DFT results

Within r²SCAN, a (112) slab of Sn2Ti2Cd3CaO12 (space group P1) is found to have a surface formation energy of 1.24 J/m².

Within r2SCAN, of the electrons alone, at long wavelengths, LiBa3Nb2O11B2F (space group Imm2) is found to have a birefringence of 0.099 and a refractive index n of 1.946.

Al8BeZn3O16 (space group P63mc) was studied in DD-RSH-CAM with spin-orbit coupling, where its computed DD-RSH-CAM E_g(min. direct) − E_g(fundamental) equals 0.00 eV.

A (100) slab of Nb2BaRa2O8 (space group C2/c) was studied in r²SCAN, where its surface formation energy equals 0.54 J/m².

Within strained cells' stresses (r2SCAN+rVV10), GaKSb4 (space group Pnma) (temperature: 600, bands: hse06, carriers: electrons, doping: 19) is found to have a P-wave modulus M as provided to AMSET of 51 GPa.

Within Eliashberg theory (on r2SCAN's linear response, with PBEsol's spin-orbit correction), HfYN2 (space group R-3m) (spin-orbit: if heavy) is found to have a superconducting T_c within the isotropic approximation to Eliashberg theory of 1.3 K, an anisotropic Migdal–Eliashberg critical temperature T_c (r²SCAN, SOC-corrected where applicable) of 1.4 K, an electron-phonon coupling constant λ of 0.45, a logarithmic average phonon frequency ω_log in r2SCAN, including any spin-orbit correction of 34.7 meV, an electronic heat capacity coefficient calculated with r2SCAN, after any correction for spin-orbit interaction of 2.89 mJ/(mol K²) and a clean-limit London penetration depth (r2SCAN, with any spin-orbit correction) of 37 nm.

CsCaInS3 (space group Pnma) was studied in vdW-DF3-opt2, where its net spin moment equals 0.00 Bohr magnetons per atom.

Within PBEsol, a (110) slab of Pd6NbCa (space group Fm-3m) is found to have a work function φ of 4.02 eV.

Within HSE06, LiPtO5As (space group P-1) is found to have a κ_L along a at 300 K (HSE06, BTE) of 7.28 W m-1 K-1, a κ_ph,b (300 K, HSE06 BTE) of 8.86 W m-1 K-1, a lattice thermal conductivity along the c axis at 300 K (BTE, HSE06) of 10.41 W m-1 K-1, a phonon mean free path at 50% cumulative lattice thermal conductivity at 300 K (BTE, HSE06) of 47.0 nm, a directionally averaged lattice thermal conductivity κ_L of the isotopically pure crystal at 300 K from the HSE06 phonon BTE of 8.75 W m-1 K-1 and a 4ph share of the total scattering rate of heat-carrying phonons at 300 K (HSE06 phonon BTE) of 10.2 %.

Within r2SCAN+U, barium manganite (space group P63cm) is found to have a compression modulus of 75 GPa.

Ru2PaY2 (space group C2/c) was studied in PBEsol with the coupling to phonons, where its Sommerfeld coefficient equals 39.64 mJ/(mol K²).

A (110) slab of half-Heusler AlLiSi was studied in r²SCAN, where its surface formation energy equals 0.60 J/m².

SrZn2F6 (space group P-31m) was studied in r²SCAN, where its net spin moment equals 0.00 Bohr magnetons per atom.

Within r2SCANh, Al3MnLi3O8 (space group R-3m) is found to have a computed electronic band gap of 4.33 eV.

Within r²SCAN, a (221) slab of ScGd3O6 (space group Cmc21) is found to have a surface formation energy of 1.14 J/m².

Within r2SCAN+rVV10, a (110) slab of AlFeKH6 (space group C2/m) (no spin) is found to have a surface formation energy of 0.34 J/m².